Task: estimate the r2SCAN on r2SCAN+rVV10 geometries result for the reaction Si-C + CH3OH → Si-OCH3 + H-C of one molecule with one Si-C bond in a-SiC:H (42 at.% H, Si40C44H60) (bond with min. ETS among those tested) (remark: barely checked against measurements; the glass is a bond-switching model; probably about 0.2 eV too low, to judge by coupled cluster on molecules; the attacked bond doesn't fully break).
Answer: ETS − E(lowest state of the molecule beside the bond) 1.41 eV

Task: estimate the RPBE result for Cl diffusion along the coincidence interface of Cu(111) with Ta-terminated trigonal Ta2N(0001) (matched at 13:9 surface cells, rotated by 13.9°, Ta2N strained by -1.2% and -1.2%) (remark: the same calculation in r2SCAN missed its lab check; an idealized interface).
Answer: E(substitutional Cl) − E(most stable Cl state there) 0.32 eV and energy of substitutional Cl paired with an Cu-site vacancy, relative to the lowest-energy Cl state there 0.00 eV

Q: What does r²SCAN give for the La-Cl pair (La_Al–Cl_O) in alpha-Al2O3 (space group R-3c) (net charge +1 e) (remark: such values missed their lab check)?
A: The initial-state ΔBE(O 1s) vs. defect-free crystal (single atom at r = 5.8 Å from defect center) is 0.52 eV.

Task: estimate the rev-vdW-DF2 result for CH2CH2I(ads) on Rh(111) precovered with cyclopentadienyl (Cp) groups at 1.9 per nm² (supercell area of 1.57 nm²) (remark: this method missed its lab check on clean surfaces; an adsorbed state may be short-lived).
Answer: formation energy w.r.t. CH4(g) + HI(g) + H2(g) 0.73 eV

Task: estimate the DD-r2SCAN + one-dimensional multiphonon theory with HSE06 coupling result for C on Si's site next to interstitial F in 4H-SiC (space group P63mc) (on the hexagonal site of Si, net spin 0 μB at charge +1 and 1 μB at charge 0) (remark: one charge is never the lowest (negative U); from an extrapolated curve; other routes probably dominate; such values missed their lab check badly, and real capture can be far faster).
Answer: direct non-radiative multiphonon capture cross-section for electrons at room temperature, defect initially in charge state +1 1.2e-16 cm²

Task: estimate the PBE0-D3(BJ)/SMD//B3LYP-D4 with no outer waters result for the aqueous conversion of [Ce(C5H7O2)(OH)(H2O)6]²⁺ (tricapped trigonal prismatic, singlet, ligand bound by 2 carbonyl O) to [Ce(C5H7O2)(OH)(H2O)5]²⁺ (dodecahedral, singlet, ligand bound by 2 carbonyl O) (balanced by liquid water; ligand, in any protonation state: acetylacetonate) (remark: not checked against measurements).
Answer: standard-state Gibbs free energy change (25 °C) -14.9 kJ mol⁻¹

Task: estimate the binary-encounter-Bethe (BEB) theory on G0W0 levels//ωB97X-D3(BJ) result for gaseous Si(NMe2)(OH) (name: (dimethylamido)(hydroxo)silicon) (remark: not checked against measurements).
Answer: total electron-impact ionization cross section Q_ion(70 eV) 13.8 Å², total electron-impact ionization cross section Q_ion(100 eV) 13.4 Å², total electron-impact ionization cross section Q_ion(200 eV) 10.6 Å², total electron-impact ionization cross section Q_ion(500 eV) 6.23 Å² and total electron-impact ionization cross section Q_ion(1000 eV) 3.77 Å²

Task: estimate the r2SCAN+rVV10 result for the ligand transfer F* + B(OCH3)3 → OCH3* + BF(OCH3)2, which hands OCH3 to a top Ga atom (originally bonded to 3 F and 2 O) on F-terminated β-Ga2O3(010) (11.6 F/nm²) (1.37 nm² supercell) (remark: this method missed its lab check on barriers; a higher saddle may lie on the way; a lower path may exist; the saddle may be that of another motion; the surface is metastable, as it has a lower form).
Answer: forward activation barrier starting from the adsorbed reactant 1.61 eV, energy of the TS referenced to the separated reactants -0.46 eV, reverse barrier from the adsorbed products 0.10 eV and overall energy barrier, desorption included (largest energy rise from any state to any later state) 1.93 eV

Q: What does RPBE//r2SCAN+rVV10 give for the removal of one surface atom as Ir(g) on initially unpassivated iridium (100) surface with nitrogen adsorbed to an areal density of 10.2 atoms/nm² (1.18 nm² supercell) (remark: not checked against measurements; a rebuilt layer, which a real surface needn't reach; an upper bound)?
A: The E_rem, lowest value among the sites found, any ligands sourced from the surface is 7.25 eV.

Q: What does LAK on r2SCAN geometries give for an O atom (bonded to 2 Ga and 1 Zn; 3.02 Å from the defect) at interstitial H (charge -1; as H on metal; nearest metals Ga at 1.6 Å, Zn at 1.7 Å, Zn at 2.8 Å, Ga at 3.1 Å and Zn at 3.4 Å) in amorphous Ga-Zn mixed oxide with a molar Ga-to-Zn ratio of 1:2 (remark: such values missed their lab check; a learned potential made the glass; usually not the lowest form at this charge; includes a lasting rearrangement of the glass)?
A: The electric quadrupole coupling constant C_Q of the O-17 nucleus is 4.83 MHz.

Task: estimate the rev-vdW-DF2 result for the reaction SiBr4* → SiBr3* + Br* on Si-terminated Mo3Si(110) precovered with 11.8 Si per nm² (1.35 nm² cell) (remark: not checked against measurements; the surface itself rearranges).
Answer: energy of reaction with all species adsorbed separately -1.13 eV

Task: estimate the HSE06 on r2SCAN geometries result for a Ga atom (bonded to 6 O; 2.43 Å from the defect) at interstitial H (charge +1; as a hydroxyl; nearest metals Ga at 2.4 Å, In at 2.6 Å, In at 2.7 Å, In at 2.8 Å and In at 3.1 Å) in amorphous In-Ga mixed oxide with a molar In-to-Ga ratio of 3:1 (remark: such values missed their lab check; a learned potential made the glass).
Answer: ⁷¹Ga quadrupole coupling constant (C_Q) 13.3 MHz

Task: estimate the rev-vdW-DF2 result for an ordered monolayer of the sulfonic acid C4H10O3S (R-SO3H → RSO3* + ½ H2, R = butyl) on bare Cu(100) substrate (molecular coverage 5.26 nm⁻², 2 per periodic cell) (remark: not checked against measurements).
Answer: grafting energy per molecule from the vapour onto the ungrafted surface (favourable when negative) -1.48 eV, reaction energy per unit area relative to the uncoated surface and gas-phase molecules (negative = favorable) -7.8 eV/nm² and Φ_bare 4.81 eV

Q: What does r²SCAN give for a freestanding NW (wire axis ∥ [100], D = 0.64 nm) of orthorhombic Ni2Si (space group Pnma) (modeled as a periodic Ni10Si5 cell of 15 atoms) (remark: partly reconstructed from the ideal cut; magnetic here, unlike the bulk, perhaps spuriously; functionals differ widely on its moments)?
A: The Fermi-level DOS per atom is 0.466 states/(eV atom).

Task: estimate the TASK on r2SCAN+rVV10 geometries result for a shorted FeCAP made of (001)-oriented Pca21 Hf0.5Zr0.5O2 and (111)-oriented, nitrogen-terminated TiN electrodes (8 cation planes thick, ordered alloy, rock-salt TiN strained to fit the film, abrupt single-domain model, polarization counted from cubic fluorite, with 1 O added for each outermost cation at its top interface, polarized toward the top interface) (remark: not checked against measurements; an electrode reconstructed).
Answer: out-of-plane internal field E_int in the film (positive if parallel to the polarization) 0.9 MV/cm

Task: estimate the HSE06 on r2SCAN geometries result for an O atom (bonded to 4 Zn; 2.91 Å from the defect) at an O vacancy holding one H (charge -1; as H on metal; the missing O was bonded to 1 In and 3 Zn; nearest metals Zn at 1.6 Å, Zn at 1.9 Å, In at 2.1 Å, Zn at 2.5 Å and Zn at 3.1 Å) in amorphous In-Zn mixed oxide with a molar In-to-Zn ratio of 1:5 (remark: such values missed their lab check; a learned potential made the glass; it may ionize in a larger cell; metals trap two of the electrons, and in HSE06 such forms are almost never as stable as charge +1; the sign means little, as η is near 1).
Answer: electric quadrupole coupling constant C_Q of the O-17 nucleus -2.26 MHz

Q: What does PBE0-D3(BJ) on r2SCAN+rVV10 geometries give for the reaction Si-O + H2 → Si-H + H-O of one molecule with one Si-O bond in reduced-density amorphous SiO2 (single typical site: bond length 1.61 Å, Si under attack with 4 O neighbors, departing O with 2 Si neighbors and a bond angle of 125°) (remark: the same calculation in r2SCAN+rVV10 missed its lab check on reaction energies; the glass is a bond-switching model)?
A: The product-state energy with the free molecule plus empty glass as the zero of energy (negative = more stable) is 1.65 eV.

Task: estimate the r2SCAN+rVV10 result for Pca2₁ HfO2 with Y on 6.25% and W on 3.12% of the cation sites (zero external stress, single Hf29Y2WO64 SQS cell, concerted ferroelectric switching via tetragonal geometry) (remark: this method missed its lab check; real films switch at far lower fields).
Answer: intrinsic switching field from the maximum slope of the energy path, forward 14.5 MV/cm and backward intrinsic coercive field (maximum-slope estimate from the switching path) 15.9 MV/cm

Task: estimate the transition-state theory on HSE06-D3(BJ)//r2SCAN+rVV10 result for the etch step (*Si)GeCl3 + Cl(g) → *Si• + GeCl4(g) (Cl• breaking the last Ge-Si back bond, from the Ge side; once the site has reacted with 2 Cl2) on Si0.5Ge0.5(100)-(2×1), with one Cl on each dimer atom (initial bond lengths at one Ge site: Ge–Cl 2.17, 2.17, 2.17 Å, Ge–Si 2.52 Å, cell area 1.22 nm²) (remark: this method missed its lab check on barriers; includes the strain of a crowded layer; one random arrangement of the alloy; semilocal DFT tends to lower or remove radicals' barriers; without the halogen atom's spin-orbit coupling).
Answer: log10 of the reaction rate per free site (s⁻¹) from the gas at 1 Torr and 25 °C 1.0, log10 of the reaction rate per free site (s⁻¹) from the gas at 1 Torr and 250 °C 2.4 and log10 of the reaction rate per free site (s⁻¹) from the gas at 1 Torr and 600 °C 3.2

Q: What does r2SCAN+rVV10//rev-vdW-DF2 give for the reaction SiHCl3* → SiCl3* + H* on Si-terminated PtSi(011) (axes b < a < c) precovered with 3.8 CH3 per nm² (supercell area of 1.58 nm²) (remark: the same calculation in rev-vdW-DF2 missed its lab check on clean surfaces' barriers)?
A: The intrinsic activation energy of the surface step, from the adsorbed reactant is 0.21 eV, the transition-state energy referenced to the vapor-phase reactant is -0.30 eV and the change in transition-state energy from the clean surface, with both energies relative to the gas is -0.18 eV.

Q: What does r²SCAN give for Ta in solid solution in cubic NiSi2 (space group Fm-3m) (chemical-potential range limited by precipitation of the pure elements or by vacancies forming spontaneously, without other compounds as competing phases) (remark: not checked against measurements; this route is in doubt)?
A: The equilibrium interstitial diffusion activation energy Q in the Ni-rich limit, measured from its lowest-energy site is 5.42 eV and the equilibrium interstitial diffusion activation energy Q in the Si-rich limit, measured from its lowest-energy site is 5.37 eV.

Q: What does HSE06 on r2SCAN geometries give for an O atom (bonded to 4 Zn; 3.08 Å from the defect) at an O vacancy (charge +2; the missing O was bonded to 1 In and 3 Zn; nearest metals Zn at 2.2 Å, Zn at 2.2 Å, In at 2.6 Å, Zn at 2.6 Å and Zn at 3.5 Å) in amorphous In-Zn mixed oxide with a molar In-to-Zn ratio of 1:3 (remark: such values missed their lab check; a learned potential made the glass)?
A: The electric quadrupole coupling constant C_Q of the O-17 nucleus is 3.32 MHz.

Task: estimate the HSE06 on r2SCAN geometries result for an O atom (of a hydroxyl; neighbours Ga at 2.18 Å (which has 5 O), In at 2.21 Å (6 O), In at 2.45 Å (4 O); H at 0.971 Å; 0.97 Å from the defect) at interstitial H (charge -1; as a hydroxyl; nearest metals Ga at 2.5 Å, In at 2.7 Å, Ga at 2.9 Å, In at 2.9 Å and Ga at 3.1 Å) in amorphous mixed oxide of indium, gallium and zinc in the atomic proportions 2:3:1 (remark: such values missed their lab check; a learned potential made the glass; metals trap two of the electrons, and in HSE06 such forms are almost never as stable as charge +1).
Answer: electric quadrupole coupling constant C_Q of the O-17 nucleus -6.29 MHz and η (EFG) 0.10

Task: estimate the r²SCAN result for an O atom (bonded to 2 In and 1 Zn; 3.72 Å from the defect) at an O vacancy holding one H (charge +1; as H on metal; the missing O was bonded to 4 In; nearest metals In at 2.1 Å, In at 2.3 Å, In at 2.5 Å, In at 2.6 Å and Ga at 3.3 Å) in amorphous mixed oxide of indium, gallium and zinc in the atomic proportions 4:1:1 (remark: such values missed their lab check; a learned potential made the glass).
Answer: electric quadrupole coupling constant C_Q of the O-17 nucleus 3.75 MHz and η (EFG) 0.42